DFT results

Compound  Space group  System  Theory  Result  lab value
BN  F-43m  -1% uniaxial strain along [111]  r²SCAN  length of lattice vector a 3.603 Å; density 3.524 g/cm^3; average nearest-neighbor distance 1.550 Å; d_min(N–first shell) 1.550 Å; d_max from N to its first coordination shell 1.564 Å; strain averaged over the two transverse directions 0.076 %  unstrained BN (cubic (zincblende), F-43m): density = 3.5 g/cm³ (X-ray lattice constant); unstrained BN (zincblende, F-43m): a = 3.615 Å (298 K)
In2Pt  Fm-3m  -  GGA-PBEsol  N(E) within ~0.2 eV of E_F 0.378 states/eV per atom; mean Fermi velocity ⟨v_F⟩ 11.42 10⁵ m/s  -
InLiRbCsH6  P3m1  (0001) in-plane biaxial strain of -1.6%  r²SCAN  lowest zone-center optical phonon frequency (negative if imaginary) 47.07 cm-1; average ε_∞ 3.351; polarization-averaged long-wavelength refractive index 1.831; extraordinary minus ordinary refractive index 0.061  -
ZrLu2O5  C2/c  -  HSE  mean distance d_avg of the 6 nearest atoms from the Zr site 2.109 Å  -